Al₄NbZr [F4̄3m, No. 216] / PET-OMat-S (machine-learned potential) (remark: without LO-TO splitting) / top optical phonon 505 cm-1
Ga₂AgSc₃ [P4/mmm, No. 123] / PBEsol / density of states within about 0.2 eV of the Fermi level 0.777 states/eV per atom